Calculated properties

Formula, Symmetry, Case, Functional, Volume per atom [Å^3/atom]
InGa4As4Bi, Imm2, -, DFT-LDA, 25.2
TaNbVN3, P-6, -, SevenNet-0 (machine-learned potential), 11.0
CsK4H5, C2/m, -1% biaxial strain in the (001) plane, MACE-MPA-0 (machine-learned potential), 24.0
B4AsSb3, I-42m, -, PBEsol+D3, 16.9
TiMoHfC3, P3m1, -, optB88-vdW, 13.8
Ca2YSe3, C2/m, -, MACE-MPA-0 (machine-learned potential), 25.4
CdSn2I6, C2/m, -, SCAN+rVV10, 39.6
Zr2Pt2Se7Te, P3m1, +0.5% uniaxial deformation along [1-100], HSE06+D3(BJ), 22.2
CaBeSe2, I-42d, -, DFT-LDA, 20.4
Ba3In4O9, R-3, -, DFT (PBEsol), 15.3
Ga5BN6, P3m1, -, GFN1-xTB (tight binding), 11.5
In3Al3Sb2As4, P3m1, P = 1 GPa, PET-OMAD-S+D3(BJ) (machine-learned potential), 26.3
Rh3Ag2Sb, P-3m1, -, SevenNet-l3i5 (machine-learned potential), 16.5
ordered Cd0.8Hg0.2Te, R3m, -, DFT (PBEsol), 34.2
Li2TeBr6, R-3, -, optB88-vdW, 27.7
zinc-blende BeSe, F-43m, -, r2SCAN+rVV10, 17.1